Computed values

- TiSn3S5Se3 (P1), neutral Se vacancy (site 1 of 3), 24-atom cell: HSE06+D3(BJ) electronic DOS in a window of about ±0.4 eV centered on the Fermi energy 0.044 states/eV per atom
- Sc<sub>7</sub>Cl<sub>12</sub> (R-3), scandium-site zirconium (6-fold site), 1 of 14 replaced: optPBE-vdW electronic DOS in a window of about ±0.4 eV centered on the Fermi energy 0.721 states/eV per atom
- WPt<sub>2</sub>Ni<sub>2</sub> (C2/m), neutral hydrogen interstitial, periodic cell with 30 atoms: HSE06 electronic DOS in a window of about ±0.4 eV centered on the Fermi energy 0.463 states/eV per atom
- Sc<sub>4</sub>AgZnGa<sub>2</sub> (R-3m): r2SCAN+SOC electronic DOS in a window of about ±0.4 eV centered on the Fermi energy 0.655 states/eV per atom
- Cr<sub>6</sub>AlP (Pm-3): GAM electronic DOS in a window of about ±0.4 eV centered on the Fermi energy 0.696 states/eV per atom
- NiAg<sub>4</sub>Al<sub>5</sub> (Pm): HSE06 electronic DOS in a window of about ±0.4 eV centered on the Fermi energy 0.209 states/eV per atom
- V5P3 (P63/mcm), neutral V vacancy (15-fold site), 32-atom cell: r2SCAN+D3(BJ) electronic DOS in a window of about ±0.4 eV centered on the Fermi energy 0.788 states/eV per atom
- Ta4W5 (I4/mmm): LDA electronic DOS in a window of about ±0.4 eV centered on the Fermi energy 0.652 states/eV per atom